Computed values

Calculations on an O atom (bonded to 2 In and 1 Zn at 2.00 to 2.08 Å) in low-density a-InGaZnO₄ model with ρ = 5.24 g·cm⁻³ (defect-free, quenched sample 8) with LAK on r2SCAN geometries (remark: such values missed their lab check; a learned potential made the glass) yield a ¹⁷O C_Q of 5.74 MHz.